First-principles data

Task: estimate the r2SCAN-L result for a (100)-oriented IrRu5Nb4 surface (P-1) (film thickness 8.9 Å).
Answer: average DOS within approximately ±0.2 eV of the Fermi level 0.727 states/eV per atom